monoclinic Ba2Ta2O7 (C2/m, No. 12)
functional: mTASK
remark: doubtful
mean electron mass: 1.81 m_e

triclinic InPS2Se2 (P1, No. 1)
functional: N12
mean electron mass: 0.33 m_e